First-principles data

Compound & Symmetry & System & Method & Remark & Result \\
\hline
clean Ru(0001) & - & band of the symmetric Ru-Si stretch of Si bonded to three Ru (one mode per cell) at the reacting site after the step SiH2* → SiH* + H* (earlier: SiH4 dissociates at its bond to H, then the fragment gives H to the face), supercell cross-section 1.0 nm² & r2SCAN+rVV10 & not checked against measurements; one H had left the Si atom beforehand, which the equation doesn't show; the product may have lower forms & per-cell infrared absorption intensity for light polarized normal to the surface 0.5 km/mol \\
acid dissociation [Zr(C6H5O7)(OH)(H2O)4] ⇌ [Zr(C6H5O7)(OH)2(H2O)2]⁻ + H2O + H⁺ in aqueous solution & - & ligand, in any protonation state: citrate & ωB97M-V/C-PCM//B3LYP-D4 with no outer waters and a literature proton hydration energy & the same calculation in ωB97M-V/SMD missed its lab check & acid dissociation constant (pKa) at 25 °C 0.9 \\
α-cristobalite SiO2(101) with 4.9 single silanols per nm² & - & band of the O-H stretch of hydrogen-bonded OH bonded to Si (one mode per cell) at the reacting site before the step Hf-O-H* + Zr(NMe2)4 → Hf-O-Zr(NMe2)3* + HNMe2 (earlier: HfCl4 binds at O-H and loses Cl as HCl, then H2O replaces the grafted group's Cl with OH, releasing HCl (three times)), 1.6 nm² cell & DFT (PBEsol) & not checked against measurements & per-cell infrared absorption intensity for light polarized normal to the surface 290 km/mol \\
non-crystalline In-Zn oxide of metal composition In:Zn = 5:1 & - & O atom (bonded to 4 In; 2.74 Å from the defect) at an O vacancy holding one H (charge +1; as H on metal; the missing O was bonded to 3 In and 1 Zn; nearest metals In at 2.1 Å, In at 2.2 Å, In at 2.6 Å, Zn at 3.3 Å and In at 3.4 Å) & HSE06 on r2SCAN geometries & such values missed their lab check; a learned potential made the glass & ¹⁷O quadrupole coupling C_Q (eQV_zz/h) -2.09 MHz \\
BiSbTe3 & P2/m & Hf on Sb's site, an ordered alloy & HSE06 + a hydrogenic model with r2SCAN's band mass & an unsure finite-size correction; spin-orbit coupling matters here, and is left out; less sure for a partly filled d or f shell; this method missed its lab check & (+/0) defect level above the top of the valence band 0.63 eV; donor ionization energy (+/0) 0.00 eV \\
reaction 2 Ni(PF3)4(g) + 3 Al(CH3)3(g) → Ni2Al3(s) + 8 PF3(g) + 9/2 C2H6(g) & - & - & RPBE//rev-vdW-DF2 & this method missed its lab check, putting depositions too far uphill & electronic reaction energy ΔEr -2.68 eV; reaction free energy at 200 °C with each gas at 1 bar -7.24 eV; reaction free energy at 300 °C with each gas at 1 bar -8.15 eV; reaction free energy at 400 °C with each gas at 1 bar -9.03 eV \\
W substituting for Al at the coincidence interface of RuAl(110) with Ti-terminated TiN(111) & - & on the highest-compression Al site, 1 solute per 1.64 nm², 13:21 surface-cell ratio, 11.3° in-plane rotation, TiN under 1.7% and -1.2% strain & DFT (r2SCAN) & not checked against measurements; an idealized interface, with no sites tried inside the TiN & solute segregation energy, referenced to a substitutional site in bulk RuAl (negative values favour segregation) 0.43 eV \\
anti-aligned MgCl2-on-PtSe2 bilayer in the AbC BaC registry & - & atomic planes listed from the bottom, A/B/C for anions, layers strained to share one in-plane unit cell & rev-vdW-DF2 & not checked against measurements; sensitive to the choice of valence shells & relative energy ΔE (reference: AbC AcB stacking) -1.63 meV per unit cell; interlayer gap Δz between the interfacial atomic planes 3.169 Å \\
C on Hf's site near the interface of monoclinic HfO2(001) on amorphous SiO2 & - & 0.4 Å from interface 2 on the m-HfO2 side, 7-fold O-coordinated site & hybrid DFT (HSE06) & one site in one model; includes a wider rearrangement of the stack; involves a charge at which the stack's own anions bond to each other; this method missed its lab check; includes rebonding & mass-weighted distortion ΔQ (+2/0) 8.5 amu^½ Å \\
monoclinic HfO2 & - & Sn(Hf)-C(O) complex, O site, CN = 4 (Hf), d_avg = 2.20 Å, M = 2 μB (q = 0), 1 μB (q = -1), metastable at q = 0 & HISS & one charge is never the lowest (negative U); this method missed its lab check & acceptor ionization energy (0/−) 3.30 eV; (0/−) defect level below the bottom of the conduction band 3.28 eV \\
ordered Hf0.5Zr0.5O2 & P-1, triclinic & Ba(Zr) defect, chemically ordered alloy & DD-RSH-CAM & - & Ba–O nearest-neighbour bond length for charge +4 2.43 Å; magnitude of the Ba displacement from its lattice site for defect charge +4 0.39 Å; Ba–O nearest-neighbour bond length for charge 0 2.36 Å; magnitude of the Ba displacement from its lattice site for defect charge 0 0.60 Å; Ba–O nearest-neighbour bond length for charge -2 2.33 Å; magnitude of the Ba displacement from its lattice site for defect charge -2 0.23 Å \\
Pb on Te's site in free-standing monolayer 2H-MoTe2 & - & - & rev-vdW-DF2 & such values missed their lab check & (+/0) defect level above the top of the valence band 0.07 eV; donor ionization energy (+/0) 1.04 eV; (+1/0) charge transition level relative to the vacuum level -5.01 eV; acceptor ionization energy (0/−) 0.77 eV; (0/−) defect level below the bottom of the conduction band 0.34 eV; (0/-1) charge transition level relative to the vacuum level -4.31 eV \\
gas-phase oxidative addition Rh(hfac)(CO)2 + CH4 → RhH(hfac)(CH3)(CO)2 & - & hfac: hexafluoroacetylacetonate & PBE0-D3(BJ)//ωB97X-D3(BJ) & the same calculation in ωB97M-V missed its lab check on transition metals' reaction enthalpies & enthalpy of reaction at 298 K 105.0 kJ/mol \\
Au & Fm-3m, cubic & free-standing (111) slab, 0.71 nm thick,, slab of 3 atomic layers, ordered F adlayer (6.8 atoms/nm²) on the top surface, 300 K, transport along [10-1] & DFT (r2SCAN) & not checked against measurements & ballistic conductance per width G/W at -0.2 eV relative to the Fermi level 5.32 G₀/nm; ballistic conductance per width G/W at -0.1 eV relative to the Fermi level 5.45 G₀/nm; ballistic conductance per width G/W at +0.1 eV relative to the Fermi level 5.61 G₀/nm; ballistic conductance per width G/W at +0.2 eV relative to the Fermi level 5.68 G₀/nm \\
As-for-Si substitution at the commensurate interface of tetragonal MoSi2(110) with two-layer graphene & - & interfacial area of 0.71 nm² per solute, 4:13 surface-cell matching, rotated 13.9°, strains of 2.1% and 1.8% applied to the graphene & rev-vdW-DF2 & not checked against measurements; an idealized interface, with no sites tried inside the graphene & segregation energy at the most stable site, relative to a substitutional site in bulk MoSi2 (negative = favorable segregation) -0.86 eV \\
non-crystalline Ga-Zn oxide of metal composition Ga:Zn = 1:2 & - & O atom (neighbours Ga at 1.83 Å (which has 4 O), Ga at 1.89 Å (4 O), Zn at 1.93 Å (4 O)), defect-free, melt-quenched sample 3, broadened by 1 eV, energy scale aligned to the experimental peak of ZnO & LAK with a full core hole on r2SCAN geometries & such values missed their lab check; a learned potential made the glass & oxygen K-edge XAS onset (0.25 Mb cross-section threshold) 532.26 eV; O K-edge absorption centroid position in the 528–548 eV window 538.82 eV; energy position of peak 1 of 3 in the O K-edge X-ray absorption near-edge structure 535.1 eV; O K-edge absorption peak energy (2nd of 3 peaks) 536.9 eV; position of the 3rd of 3 oxygen K-edge X-ray absorption peaks 543.3 eV \\